Calculated properties

1. the reaction SiH3N(CH3)2* → SiH2N(CH3)2* + H* on Si-terminated PtSi(011) (axes b < a < c) precovered with 3.8 PF3 per nm², 1.58 nm² cell: harmonic transition-state theory on rev-vdW-DF2 (remark: this method missed its lab check on clean surfaces' barriers; counts from the reactant's rearranged layer; any barrier to entering the layer is left out; may be too fast, as any rise to the separated fragments isn't counted) log₁₀ of the reaction probability per gas-surface collision at 300 °C, without blocking by the layer -2.4
2. surface reaction CH3OH_ads → CH3O_ads + H_ads on Mo(110) with 2.9 × 10¹⁴ cm⁻² of preadsorbed (CH3)3CN, slab area 1.75 × 10⁻¹⁴ cm² per cell: harmonic transition-state theory on optB88-vdW//rev-vdW-DF2 (remark: the same calculation in rev-vdW-DF2 missed its lab check on clean surfaces' barriers; any barrier to entering the layer is left out) log₁₀ of the reaction probability per gas-surface collision at 300 °C, without blocking by the layer -0.4